DFT results

| formula | case | functional | remark | result |
|---|---|---|---|---|
| amorphous As2Se3 | one CO2 molecule, at one cell's bottleneck, centred 1.62 Å from the nearest atom of the undisturbed glass, closest contact O to Se 3.04 Å | rev-vdW-DF2 on r2SCAN+rVV10 geometries | not checked against measurements; a learned potential made the glass | activation energy of permeability (peak of the lowest-barrier path across the glass, gas-phase reference) 0.30 eV; diffusion energy barrier ΔE_diff (top of the easiest pathway through the glass, with the lowest-energy site as zero) 0.66 eV |
| glassy SiO_x at x = 1.75 (Si40O70 structural model) | one triplet O2 molecule | r2SCAN on r2SCAN+rVV10 geometries | not checked against measurements; the glass is a bond-switching model; the search can miss sites where the gas takes an electron or reacts | median permeation barrier over 5 cells (highest point on the lowest-barrier path through the glass, relative to the free gas) 0.95 eV; overall diffusion barrier along the optimal minimum-energy path (MEP) through the glass, referenced to the lowest-energy site (5-cell median) 1.06 eV |
| a-GeSe | one Ar atom, at one cell's bottleneck, in a ring of 7 Ge and 6 Se atoms, centred 2.15 Å from the nearest atom of the undisturbed glass, closest contact Ar to Ge 2.80 Å | PBE0-D3(BJ) on r2SCAN+rVV10 geometries | not checked against measurements; a learned potential made the glass; bonds of the glass change | activation energy of permeability (peak of the lowest-barrier path across the glass, gas-phase reference) 2.57 eV; diffusion energy barrier ΔE_diff (top of the easiest pathway through the glass, with the lowest-energy site as zero) 2.30 eV |
| amorphous MgAl2O4 | one Ne atom, at one cell's bottleneck, in a ring of 5 Al, 1 Mg and 6 O atoms, centred 1.8 Å from the nearest atom of the undisturbed glass, closest contact Ne to Mg 2.08 Å | PBE0-D3(BJ) on r2SCAN+rVV10 geometries | not checked against measurements; a learned potential made the glass | activation energy of permeability (peak of the lowest-barrier path across the glass, gas-phase reference) 2.22 eV; diffusion energy barrier ΔE_diff (top of the easiest pathway through the glass, with the lowest-energy site as zero) 2.11 eV |
| amorphous ZrSiO4 | one Kr atom, at one cell's bottleneck, in a ring of 2 Zr, 4 Si and 6 O atoms, centred 1.66 Å from the nearest atom of the undisturbed glass, closest contact Kr to O 2.57 Å | r2SCAN on r2SCAN+rVV10 geometries | not checked against measurements; a learned potential made the glass; bonds of the glass change | activation energy of permeability (peak of the lowest-barrier path across the glass, gas-phase reference) 4.70 eV; diffusion energy barrier ΔE_diff (top of the easiest pathway through the glass, with the lowest-energy site as zero) 3.50 eV |
| a-Na2Si2O5 | one triplet O2 molecule, at one cell's bottleneck, in a ring of 2 Na, 5 Si and 7 O atoms, centred 2.02 Å from the nearest atom of the undisturbed glass, closest contact O to O 2.37 Å | r2SCAN+rVV10 | not checked against measurements; a learned potential made the glass; bonds of the glass change; the search can miss sites where the gas takes an electron or reacts; a lower path may be missing | activation energy of permeability (peak of the lowest-barrier path across the glass, gas-phase reference) 1.53 eV; diffusion energy barrier ΔE_diff (top of the easiest pathway through the glass, with the lowest-energy site as zero) 1.80 eV; ΔE_ZPE for the barrier to permeation 0.06 eV |
| a-La2Si2O7 | one H2 molecule, at one cell's bottleneck, in a ring of 3 La, 2 Si and 5 O atoms, centred 1.97 Å from the nearest atom of the undisturbed glass, closest contact H to O 1.99 Å | rev-vdW-DF2 on r2SCAN+rVV10 geometries | not checked against measurements; a learned potential made the glass; bonds of the glass change; the barrier is only a lower bound for its path; a lower path may be missing | activation energy of permeability (peak of the lowest-barrier path across the glass, gas-phase reference) 0.93 eV; diffusion energy barrier ΔE_diff (top of the easiest pathway through the glass, with the lowest-energy site as zero) 1.14 eV |
| a-Al3O3N | one Ne atom, at one cell's bottleneck, in a ring of 6 Al, 3 N and 3 O atoms, centred 1.12 Å from the nearest atom of the undisturbed glass, closest contact Ne to Al 2.12 Å | r2SCAN on r2SCAN+rVV10 geometries | not checked against measurements; a learned potential made the glass; bonds of the glass change; the top is approximate, as no saddle converged | activation energy of permeability (peak of the lowest-barrier path across the glass, gas-phase reference) 3.62 eV; diffusion energy barrier ΔE_diff (top of the easiest pathway through the glass, with the lowest-energy site as zero) 2.92 eV |
| amorphous silicon nitride with excess silicon and 13 at.% incorporated H (SiN:H, simulated as Si52N56H16) | one He atom | PBE0-D3(BJ) on r2SCAN+rVV10 geometries | not checked against measurements; the glass is a bond-switching model | median permeation barrier over 5 cells (highest point on the lowest-barrier path through the glass, relative to the free gas) 1.20 eV; overall diffusion barrier along the optimal minimum-energy path (MEP) through the glass, referenced to the lowest-energy site (5-cell median) 1.17 eV |
| a-Si4O5N2 | one H2 molecule, at one cell's bottleneck, in a ring of 7 Si, 4 N and 3 O atoms, centred 2.22 Å from the nearest atom of the undisturbed glass, closest contact H to O 2.25 Å | rev-vdW-DF2 on r2SCAN+rVV10 geometries | not checked against measurements; a learned potential made the glass | activation energy of permeability (peak of the lowest-barrier path across the glass, gas-phase reference) 0.30 eV; diffusion energy barrier ΔE_diff (top of the easiest pathway through the glass, with the lowest-energy site as zero) 0.42 eV |
| amorphous SnO2 | one Ne atom, at one cell's bottleneck, in a ring of 4 Sn and 4 O atoms, centred 1.66 Å from the nearest atom of the undisturbed glass, closest contact Ne to O 2.08 Å | r2SCAN+rVV10 | not checked against measurements; a learned potential made the glass; bonds of the glass change | activation energy of permeability (peak of the lowest-barrier path across the glass, gas-phase reference) 2.70 eV; diffusion energy barrier ΔE_diff (top of the easiest pathway through the glass, with the lowest-energy site as zero) 2.17 eV; ΔE_ZPE for the barrier to permeation 0.05 eV |
| a-Hf2Si2O5N2 | one N2 molecule, at one cell's bottleneck, in a ring of 4 Hf, 2 Si, 1 N and 5 O atoms, centred 1.08 Å from the nearest atom of the undisturbed glass, closest contact N to O 2.35 Å | r2SCAN+rVV10 | not checked against measurements; a learned potential made the glass; bonds of the glass change; for the intact gas, which may also react with the glass; the barrier is only a lower bound for its path | activation energy of permeability (peak of the lowest-barrier path across the glass, gas-phase reference) 3.72 eV; diffusion energy barrier ΔE_diff (top of the easiest pathway through the glass, with the lowest-energy site as zero) 4.29 eV; ΔE_ZPE for the barrier to permeation 0.06 eV |
| amorphous GeS2 | one Xe atom | r2SCAN+rVV10 | not checked against measurements; a learned potential made the glass; in some cells the barrier is only a lower bound for its path, or the top is approximate, as no saddle converged | median permeation barrier over 5 cells (highest point on the lowest-barrier path through the glass, relative to the free gas) 0.90 eV; permeation barrier including zero-point energy, from the gas phase to the top of the easiest path through the glass (median over 5 cells) 0.91 eV; overall diffusion barrier along the optimal minimum-energy path (MEP) through the glass, referenced to the lowest-energy site (5-cell median) 1.07 eV; E_top − E_site for diffusion, ZPE included (highest point of the easiest path through the glass above the lowest-energy site, 5-cell median) 1.07 eV |
| a-CaMgSi2O6 | one H2 molecule | r2SCAN+rVV10 | not checked against measurements; a learned potential made the glass; in some cells a lower path may be missing, or one of the path's saddles is unconfirmed, so the barrier may be too low | median permeation barrier over 5 cells (highest point on the lowest-barrier path through the glass, relative to the free gas) 0.95 eV; permeation barrier including zero-point energy, from the gas phase to the top of the easiest path through the glass (median over 5 cells) 1.13 eV; overall diffusion barrier along the optimal minimum-energy path (MEP) through the glass, referenced to the lowest-energy site (5-cell median) 0.97 eV; E_top − E_site for diffusion, ZPE included (highest point of the easiest path through the glass above the lowest-energy site, 5-cell median) 1.06 eV |
| a-TiO2 | one N2 molecule | rev-vdW-DF2 on r2SCAN+rVV10 geometries | not checked against measurements; a learned potential made the glass; in some cells the gas only turns or shifts at the saddle, or the barrier is only a lower bound for its path, or a lower path may be missing, or one of the path's saddles is unconfirmed, so the barrier may be too low | median permeation barrier over 5 cells (highest point on the lowest-barrier path through the glass, relative to the free gas) 3.92 eV; overall diffusion barrier along the optimal minimum-energy path (MEP) through the glass, referenced to the lowest-energy site (5-cell median) 2.79 eV |
| a-MgSiO3 | one H2O molecule | r2SCAN+rVV10 | not checked against measurements; a learned potential made the glass; for the intact gas, which may also react with the glass; in some cells a lower path may be missing, or one of the path's saddles is unconfirmed, so the barrier may be too low, or the gas reacts beyond the saddle, or the top is approximate, as no saddle converged | median permeation barrier over 5 cells (highest point on the lowest-barrier path through the glass, relative to the free gas) 1.20 eV; permeation barrier including zero-point energy, from the gas phase to the top of the easiest path through the glass (median over 5 cells) 1.33 eV; overall diffusion barrier along the optimal minimum-energy path (MEP) through the glass, referenced to the lowest-energy site (5-cell median) 2.52 eV; E_top − E_site for diffusion, ZPE included (highest point of the easiest path through the glass above the lowest-energy site, 5-cell median) 2.56 eV |
| a-GeSe2 | one H2 molecule, in the limiting constriction of one cell, whose centre lies 2.29 Å from the nearest atom of the undistorted network, shortest contact 2.49 Å for H···Se | rev-vdW-DF2 on r2SCAN+rVV10 geometries | not checked against measurements; a learned potential made the glass | activation energy of permeability (peak of the lowest-barrier path across the glass, gas-phase reference) 0.36 eV; diffusion energy barrier ΔE_diff (top of the easiest pathway through the glass, with the lowest-energy site as zero) 0.49 eV |
| amorphous LaAlO3 | one N2 molecule, at one cell's bottleneck, in a ring of 2 Al, 2 La and 4 O atoms, centred 1.66 Å from the nearest atom of the undisturbed glass, closest contact N to O 2.46 Å | PBE0-D3(BJ) on r2SCAN+rVV10 geometries | not checked against measurements; a learned potential made the glass; bonds of the glass change; a lower path may be missing | activation energy of permeability (peak of the lowest-barrier path across the glass, gas-phase reference) 3.46 eV; diffusion energy barrier ΔE_diff (top of the easiest pathway through the glass, with the lowest-energy site as zero) 2.36 eV |
| amorphous Sc2O3 | one H2 molecule, at one cell's bottleneck, in a ring of 4 Sc and 4 O atoms, centred 1.4 Å from the nearest atom of the undisturbed glass, closest contact H to O 1.59 Å | PBE0-D3(BJ) on r2SCAN+rVV10 geometries | not checked against measurements; a learned potential made the glass; bonds of the glass change; for the intact gas, which may also react with the glass; a lower path may be missing | activation energy of permeability (peak of the lowest-barrier path across the glass, gas-phase reference) 2.00 eV; diffusion energy barrier ΔE_diff (top of the easiest pathway through the glass, with the lowest-energy site as zero) 1.88 eV |
| a-Zr2Al2O7 | one N2 molecule, at one cell's bottleneck, in a ring of 3 Al, 2 Zr and 5 O atoms, centred 1.27 Å from the nearest atom of the undisturbed glass, closest contact N to O 2.07 Å | PBE0-D3(BJ) on r2SCAN+rVV10 geometries | not checked against measurements; a learned potential made the glass; bonds of the glass change; for the intact gas, which may also react with the glass; the gas is partly an ion, which semilocal DFT favours; one of the path's saddles is unconfirmed, so the barrier may be too low; a lower path may be missing | activation energy of permeability (peak of the lowest-barrier path across the glass, gas-phase reference) 5.11 eV; diffusion energy barrier ΔE_diff (top of the easiest pathway through the glass, with the lowest-energy site as zero) 2.32 eV |
| amorphous GeO2 | one Ar atom | r2SCAN+rVV10 | not checked against measurements; a learned potential made the glass | median permeation barrier over 5 cells (highest point on the lowest-barrier path through the glass, relative to the free gas) 0.94 eV; permeation barrier including zero-point energy, from the gas phase to the top of the easiest path through the glass (median over 5 cells) 0.96 eV; overall diffusion barrier along the optimal minimum-energy path (MEP) through the glass, referenced to the lowest-energy site (5-cell median) 1.20 eV; E_top − E_site for diffusion, ZPE included (highest point of the easiest path through the glass above the lowest-energy site, 5-cell median) 1.22 eV |
| amorphous SiO2 of ordinary density, built by bond switching | one HCl molecule, at one cell's bottleneck, in a ring of 7 Si and 7 O atoms, centred 2.13 Å from the nearest atom of the undisturbed glass, closest contact H to O 1.65 Å | PBE0-D3(BJ) on r2SCAN+rVV10 geometries | not checked against measurements; the glass is a bond-switching model | activation energy of permeability (peak of the lowest-barrier path across the glass, gas-phase reference) 1.42 eV; diffusion energy barrier ΔE_diff (top of the easiest pathway through the glass, with the lowest-energy site as zero) 1.88 eV |
| amorphous Si28B6P4O75 (BPSG, 3 B : 2 P : 14 Si) | one NO molecule, at one cell's bottleneck, in a ring of 7 Si, 1 B, 1 P and 9 O atoms, centred 2.21 Å from the nearest atom of the undisturbed glass, closest contact N to B 2.52 Å | rev-vdW-DF2 on r2SCAN+rVV10 geometries | not checked against measurements; the glass is a bond-switching model; the search can miss sites where the gas takes an electron or reacts | activation energy of permeability (peak of the lowest-barrier path across the glass, gas-phase reference) 0.52 eV; diffusion energy barrier ΔE_diff (top of the easiest pathway through the glass, with the lowest-energy site as zero) 0.81 eV |